DFT results

According to r²SCAN+rVV10, the band of the umbrella of CH3 bonded to N (mixed with the antisymmetric deformation of CH3 bonded to N; 6 modes per cell) at the reacting site after the step B-O-H* + Hf(NMe2)4 → B-O-Hf(NMe2)3* + HNMe2 (earlier: BCl3 binds at O-H and loses Cl as HCl, then H2O replaces the grafted group's Cl with OH, releasing HCl (twice)) on α-cristobalite SiO2(101) with 4.9 single silanols per nm² (1.6 nm² cell) (remark: such values missed their lab check in r2SCAN+rVV10; the product may have lower forms) has a minimum harmonic wavenumber among the band's modes of 1420 1/cm and a maximum harmonic wavenumber among the band's modes of 1456 1/cm.